Simulation summary

Crystal, System, Functional, Remark, "Electron-impact ionization rate coefficient (Maxwellian electrons, kT = 2 eV) [m³/s]", "Electron-impact ionization rate coefficient (Maxwellian electrons, kT = 3 eV) [m³/s]", "Electron-impact ionization rate coefficient (Maxwellian electrons, kT = 5 eV) [m³/s]", "Electron-impact ionization rate coefficient (Maxwellian electrons, kT = 10 eV) [m³/s]"
gaseous MoOCl(OEt), name: chloro(ethoxo)oxomolybdenum, binary-encounter-Bethe (BEB) theory on G0W0 levels//ωB97X-D3(BJ), not checked against measurements, 3.9e-16, 3.3e-15, 2.2e-14, 1.2e-13
gaseous CuF(OH), name: fluoro(hydroxo)copper, binary-encounter-Bethe (BEB) theory on G0W0 levels//ωB97X-D3(BJ), not checked against measurements, 4.9e-17, 5.8e-16, 5e-15, 3.2e-14